First-principles data

[transition-state theory on PBEsol with r2SCAN+rVV10's prefactor] single H atom adsorbed on Ag(110) (remark: the same calculation in r2SCAN+rVV10 missed its lab check on barriers): k_hop per path along the easiest direction (T = 25 °C) = 1e+11 s⁻¹, k_hop per path along the easiest direction (T = 100 °C) = 2.7e+11 s⁻¹
[transition-state theory on r2SCAN+rVV10] single Na adatom supported on a MoS2 monolayer sheet (remark: this method missed its lab check on barriers; may depend on the cell and k-mesh; only a scale, as the barrier is under 3 kT): k_hop per path along the easiest direction (T = 250 °C) = 2.5e+11 s⁻¹, k_hop per path along the easiest direction (T = 400 °C) = 4.2e+11 s⁻¹
[transition-state theory on r2SCAN+rVV10] single In atom adsorbed on Au(100) (remark: this method missed its lab check on barriers): k_hop per path along the easiest direction (T = 25 °C) = 170000 s⁻¹, k_hop per path along the easiest direction (T = 100 °C) = 4.7e+06 s⁻¹, k_hop per path along the easiest direction (T = 250 °C) = 2.1e+08 s⁻¹, k_hop per path along the easiest direction (T = 400 °C) = 1.7e+09 s⁻¹
[transition-state theory on PBEsol] Mo/Mo(2 ML)/Ru(0001) (single adatom, pseudomorphic film) (remark: not checked against measurements; the adatom is partly embedded, or the surface buckles under it; probably depends on the cell's size; the added element's arrangement is assumed; the prefactor is assumed, and may be tenfold off): k_hop per path along the easiest direction (T = 25 °C) = 7e+06 s⁻¹, k_hop per path along the easiest direction (T = 100 °C) = 1.4e+08 s⁻¹, k_hop per path along the easiest direction (T = 250 °C) = 4.4e+09 s⁻¹, k_hop per path along the easiest direction (T = 400 °C) = 3.2e+10 s⁻¹